With r²SCAN+rVV10+SOC, we obtain for a substitutional arsenic impurity at the silicon site in Pt₃Si (Pnma) (1/8 substitution) (remark: doubtful: it includes the strain energy of another functional's geometry) a substitution energy of 1.94 eV.

Calculations on a neutral barium monovacancy (7-fold site) in Zn₃Ba₄ (R3̄m) (simulation box of 28 atoms) with DFT (r2SCAN) yield a density of states within about 0.4 eV of the Fermi level of 1.020 states/eV per atom.

With DFT (PBEsol), we obtain for Sn₂Pd₄ScY(112̄0) surface (R3̄m) (6.9 Å thick) a surface energy of 1.22 J/m².

Calculations on B₄AlSb₂PAs₂ (Imm2) with DFT (r2SCAN) yield an electron effective mass of 0.29 electron masses.

With PET-OMat-S (machine-learned potential), we obtain for InCuHf₂ (I4/mmm) a formation energy of -0.15 eV per atom.

With rVV10, we obtain for a two-dimensional structure of SnGeTe₃ (P3̄1m) (3-layer) a cleavage energy of 0.45 J/m².

With DFT-LDA, we obtain for a neutral titanium monovacancy (site 3 of 4) in In₂ZnTi₉ (P4/mmm) (24-site supercell, all Δμ = 0 relative to the elemental phases) (remark: doubtful: it includes the strain energy of another functional's geometry) a formation energy of 1.96 eV.

Calculations on SrCa2Zn9 (R-3m) with DFT (r2SCAN) yield a density of states within about 0.4 eV of the Fermi level of 0.378 states/eV per atom.

Calculations on the (001) surface of Hf3CoGe2 (Pnma) (15.4 Å film) with r²SCAN+rVV10 yield a density of states within about 0.2 eV of the Fermi level of 0.672 states/eV per atom.

Calculations on a thin film exposing the (0001) face of Ru₂Mo (~13 Å thick, outermost Ru replaced by Co) with DFT (PBEsol) yield a work function of 4.44 eV.

Calculations on a substitutional carbon impurity at the nitrogen site (site 6 of 6) in WBaN₃ (P1) (doped with 8.33% carbon) with DFT (PBEsol) (remark: doubtful: the moment doesn't fit the electron count, so bands are partly filled on this k-mesh) yield a net spin moment of the cell of 0.667 μB and a largest spin moment on one atom of 0.073 μB.

Calculations on ZnCdO₂(010) surface (Cmc2₁) (6.3 Å thick) with BEEF-vdW yield an ionization energy of 5.62 eV.

Calculations on a substitutional gallium impurity at the zinc site in InZnHfSc (P4mm) (1/8 substitution) with optPBE-vdW yield a density of states within about 0.4 eV of the Fermi level of 0.811 states/eV per atom.

Calculations on FePdOTe (P4/nmm) with DFT (PBEsol) yield a lowest optical phonon at the zone centre (negative if imaginary) of 34.94 cm⁻¹.

With DFT-LDA, we obtain for a neutral B interstitial in TiMo2Al2 (P4/mbm) (30-atom cell) a density of states within about 0.4 eV of the Fermi level of 0.531 states/eV per atom.

With WC, we obtain for HgNaCsTe₂(100) surface (I4̄m2) (11.9 Å thick) a computed band gap of 0.66 eV.

With DFT (PBEsol), we obtain for CaBaAs₂ (P6̄m2) a lowest optical phonon at the zone centre (negative if imaginary) of 93.42 cm⁻¹.

Calculations on Mo₃Ti₅(110) surface (P4/mmm) (9.0 Å thick) with EAM (force field) yield a surface energy of 1.61 J/m².

Calculations on a substitutional lead impurity at the titanium site in Nb₃TiS₆ (P6₃22) (1/4 substitution) with DFT (PBEsol) yield a lattice constant a of 5.722 Å, a lattice constant c of 12.92 Å, a mean distance from the doped site to its 6 nearest neighbours of 2.897 Å and a change in volume per atom of 5.096 %.

Calculations on a neutral W vacancy in WRuNi2 (P4/mmm) (32-atom cell) with hybrid DFT (HSE06) yield a density of states within about 0.4 eV of the Fermi level of 0.495 states/eV per atom.

Calculations on Ir₂Zr₂La (I4/mmm) with hybrid DFT (HSE06) yield a density of states within about 0.4 eV of the Fermi level of 0.642 states/eV per atom.

Calculations on a substitutional nitrogen impurity at the oxygen site (site 1 of 3) in Al₄CaSrO₈ (Imm2) (1/24 substitution) with hybrid DFT (HSE06) (remark: doubtful) yield a computed widest gap near the Fermi level of 3.133 eV.

With hybrid DFT (HSE06), we obtain for Zn₃BeSe₄(112̄0) surface (R3m) (5.8 Å thick) a computed band gap of 2.98 eV.

Calculations on Al₆P₅Sb (P3m1) with TPSS (remark: doubtful: it includes the strain energy of another functional's geometry) yield a formation energy of -0.51 eV per atom.